First-principles data

With r²SCAN, we obtain for a (110) slab of KU2S2F4 (I4/mmm) a γ_surf of 0.4 J/m2. Calculations on a (111) slab of Heusler Fe2VAl (spin-restricted) with r²SCAN (remark: may be polar) yield a γ_surf of 3.9 J/m2. Calculations on a (111) slab of C15 YCo2 with r²SCAN yield a γ_surf of 1.4 J/m2. With r²SCAN+rVV10, we obtain for a (1-11) slab of beryllium fluoride (P-1) a γ_surf of 0.5 J/m2. With r²SCAN, we obtain for a (010) slab of FeGaSiO5 (Pnma) a γ_surf of 0.6 J/m2. Calculations on a (0001) slab of BaBe3O4 (P6322) with r²SCAN yield a γ_surf of 0.8 J/m2. Calculations on a (-121) slab of Ga5Al3TiO14 (P1) with GGA-PBEsol yield a γ_surf of 1.4 J/m2. Calculations on a (110) slab of ordered Mg0.5Zn1.5PtO4 (Cmm2) with r²SCAN yield a γ_surf of 1.6 J/m2. With r²SCAN, we obtain for a (001) slab of Mo3Au2Si6 (Immm) a γ_surf of 1.2 J/m2. With r²SCAN+rVV10, we obtain for a (01-15) slab of Sc5Se6S2 (R-3m) (remark: perhaps lowered by a distortion) a γ_surf of 0.5 J/m2. Calculations on the (101) surface of Ni3GaSi5 (Imm2) (no spin) with r²SCAN yield a γ_surf of 1.3 J/m2. Calculations on the (1-10) surface of Cu4CdZnGe2O8 (P1) with r²SCAN (remark: may be polar) yield a γ_surf of 0.6 J/m2. With r²SCAN, we obtain for the (11-20) surface of Cd9Zn2InPTe11 (P3m1) a γ_surf of 0.3 J/m2. Calculations on a (13-2) slab of Au4Zn (C2/m) with r²SCAN yield a γ_surf of 0.8 J/m2. With r²SCAN, we obtain for a (010) slab of WRu2Os (Cmcm) a γ_surf of 2.7 J/m2. With r²SCAN, we obtain for a (110) slab of Al2HfO5 (Cmcm) a γ_surf of 1.3 J/m2. Measurements on VC (Fm-3m) find a mean surface energy of 1.35 J/m². Calculations on a (100) slab of rock-salt vanadium carbide with r²SCAN yield a γ_surf of 1.3 J/m2. With r²SCAN+U, we obtain for a (0001) slab of NaNiVO4 (R-3) a γ_surf of 0.3 J/m2. With r²SCAN, we obtain for a (0001) slab of TaMoSi2N5 (P3m1) a γ_surf of 0.1 J/m2. With GGA-PBEsol, we obtain for a (10-11) slab of hexagonal Ni2In (P63/mmc) (spin-restricted) a γ_surf of 1.3 J/m2. Calculations on a (510) slab of Nd3Ni6Si2 (Im-3m) (spin-restricted) with r²SCAN yield a γ_surf of 1.5 J/m2. With r²SCAN, we obtain for a (001) slab of rhodium phosphate (Pnma) a γ_surf of 1.5 J/m2. With r²SCAN+rVV10, we obtain for a (11-20) slab of ordered BSe0.5S0.5 (R3m) a γ_surf of 1.1 J/m2. Calculations on a (510) slab of Co3Sn4 (C2/m) with r²SCAN yield a γ_surf of 1.1 J/m2. With r²SCAN, we obtain for a (210) slab of Ni5Si4 (P21/m) (spin-restricted) a γ_surf of 1.8 J/m2. With r²SCAN+rVV10, we obtain for a (100) slab of Be5Sb2Te4 (Pnma) a γ_surf of 0.6 J/m2. With r²SCAN, we obtain for a (0001) slab of Ba3O2(O2) (P63mc) (remark: may be polar) a γ_surf of 0.5 J/m2. With r²SCAN+rVV10, we obtain for a (310) slab of CdBe2S3 (Cmc21) a γ_surf of 0.7 J/m2. Calculations on a (10-17) slab of ordered Bi2Te1.5Se1.5 (R3m) with r²SCAN+rVV10 yield a γ_surf of 0.5 J/m2. With r²SCAN, we obtain for a (112) slab of Ir2ReO6 (P42/mnm) a γ_surf of 1.8 J/m2. With r²SCAN, we obtain for a (201) slab of PdPt2Cu (Cmmm) a γ_surf of 1.6 J/m2. With r²SCAN, we obtain for a (010) slab of Ta2NiRu (Cmcm) a γ_surf of 2.4 J/m2.